Calculated properties

Crystal	Case	Method	Remark	Binding energy of the Ag 3d5/2 photoemission line (zero at the Fermi level, calibrated using one measured line) [eV]	Ag 3d5/2 core-level shift with respect to the substrate line [eV]
Ag(111) (clean surface)	surface Ag atom (bonded to H and 9 Ag; 0.1 Å above the adsorbate-free surface's top heavy atom; one of 3 alike) beside the adsorbed product of the step H2O → OH* + H* (H2O dissociates at a bond to H), surface coverage 0.87 nm⁻²	PBEsol ΔSCF on r²SCAN+rVV10 geometries	the product may have lower forms	368.27	-0.05